Computed values

Calculations on an interstitial N2 molecule in amorphous In-Zn oxide (In:Zn = 1:3) (charge 0, as an N2 molecule, with N bonded to Zn at 2.27 Å, and N bonded to no metal) with r²SCAN (remark: a learned potential made the glass) yield a d_N–N of 1.099 Å, a highest local vibrational mode frequency of the defect (harmonic, frozen host) of 2322 cm-1 and an average net Bader charge on that N of -0.07 e.